Computed values

Q: What does r2SCAN+U give for CsNiF4 (Pmma)?
A: The volume per atom is 15.4 Å3/atom.

Q: What does r2SCAN+U+rVV10 give for cubic KPdCrF6 (F-43m)?
A: The volume per atom is 14.8 Å3/atom.

Q: What does r²SCAN give for cubic RbKLiAlF6 (F-43m)?
A: The volume per atom is 12.6 Å3/atom.

Q: What does HSEsol give for BiCuTeBr2 (R3m)?
A: The volume per atom is 30.1 Å3/atom.